crystal	space group	system	functional	result	experimental value
B3P2Sb	Imm2	+3.6% uniaxial strain along [100], other dimensions held	PBEsol+D3(BJ)	calculated smallest direct gap 0.766 eV	-
EuMnSbF	Pmmn	P = 1.5 GPa	SOGGA11-X	calculated smallest direct gap 2.839 eV; largest spin moment on one atom 6.755 μB	-
CdTl$_{4}$P$_{4}$S	R3m	-	HISS	calculated smallest direct gap 0.241 eV	-
CaBeSe$_{2}$	I-42d	-	r2SCANh	calculated smallest direct gap 3.523 eV	-
GeSi7	P-4m2	+4.5% biaxial strain in the (001) plane, other dimensions held	SCAN	calculated smallest direct gap 0.653 eV	-
ZnSnP2	P-4m2	+1% biaxial strain in the (001) plane	HSE06	calculated smallest direct gap 1.339 eV	unstrained ZnSnP2 (I-42d): band gap = 1.45 eV (298 K)
Cu$_{2}$B$_{2}$S$_{3}$Se	C2	+2% (001) biaxial strain, out-of-plane dimension fixed	DD-RSH-CAM	calculated smallest direct gap 3.031 eV	-
CdGa4As4S	R3m	-	HLE17	calculated smallest direct gap 0.590 eV	-
Cs$_{2}$TeO$_{4}$	I4/mmm	fixed Rb$_{2}$TeO$_{4}$ cell	mBEEF	calculated smallest direct gap 2.397 eV	-
LiYAuAl	F-43m	-	LDA	calculated smallest direct gap 1.091 eV	-
Ga$_{6}$P$_{3}$As$_{2}$Sb	Pmm2	-	HSE06	calculated smallest direct gap 1.413 eV	-
Cd$_{5}$PbSe$_{4}$Te$_{2}$	P3m1	-	HSE06	calculated smallest direct gap 1.218 eV	-
ordered Cd$_{0.5}$Hg$_{0.5}$S	I-42d	-	HISS	calculated smallest direct gap 1.643 eV	-
MgCd$_{2}$Zn$_{2}$O$_{5}$	R3m	-2% isotropic strain within the (10-10) plane	HSE06	calculated smallest direct gap 1.766 eV; energy relative to the unstrained cell 6.014 meV/atom; mean in-plane stress, positive in tension -3.512 GPa	-
RaGaO$_{6}$I	P312	-	HSE06	calculated smallest direct gap 4.333 eV	-
Mg$_{2}$Bi$_{2}$S$_{4}$BrCl	Cm	-	r2SCAN	calculated smallest direct gap 2.813 eV	-
ordered Ge$_{0.25}$Si$_{0.75}$	P-4m2	-	GW (G₀W₀@PBE)	calculated smallest direct gap 1.107 eV	-
AlGa$_{2}$B$_{2}$P$_{5}$	R3m	P = 1.5 GPa	optB88-vdW	calculated smallest direct gap 1.212 eV	-
ordered Si$_{0.5}$Ge$_{0.5}$	P-6m2	P = 6 GPa	M06-SX	calculated smallest direct gap 1.426 eV	-
Ba$_{2}$AgO$_{2}$I	R-3m	-	HSE06	calculated smallest direct gap 3.924 eV	-
LaBiO$_{2}$I$_{2}$	P4mm	-	HSE06+D3(BJ)	calculated smallest direct gap 2.807 eV; hole mass (harmonic mean over directions) 0.675 m_e; shear modulus (Hill average) 26.01 GPa; Young's modulus (Hill average) 64.22 GPa; elastic constant C11 117.0 GPa; elastic constant C12 39.69 GPa	-
In$_{2}$GaAlP$_{3}$Sb	Cm	-	LC-ωPBE	calculated smallest direct gap 5.212 eV	-
CaO	P63/mmc	+1.5% biaxial strain in the (0001) plane, other dimensions held	WC	calculated smallest direct gap 3.319 eV	unstrained CaO (NaCl structure, Fm-3m): smallest direct gap = 6.88 eV (2 K, at X)
GaAl$_{2}$BP$_{4}$	Pmm2	-	WC	calculated smallest direct gap 0.781 eV	-
Sr$_{4}$SbBiO	I4mm	-	HSE06	calculated smallest direct gap 1.701 eV	-
1T-HfS$_{2}$	-	P = 1 GPa	LDA	calculated smallest direct gap 1.464 eV	-
BiSb3P4O4	P1	-	r2SCAN+D4	calculated smallest direct gap 1.194 eV	-
Li$_{2}$TiF$_{6}$	P-31m	-	r2SCAN	calculated smallest direct gap 5.325 eV	-
Al4NAs2Sb	I-42m	at 0.5 GPa	N12-SX	calculated smallest direct gap 1.657 eV	-
full-Heusler TaFe$_{2}$Al	-	P = 8 GPa	HSE06	calculated smallest direct gap 1.825 eV	-
double perovskite Cs2AgSbBr6	Fm-3m	-	HSE06	calculated smallest direct gap 2.692 eV	-
Ba2ZnWO6	Fm-3m	-	mTASK	calculated smallest direct gap 4.156 eV	-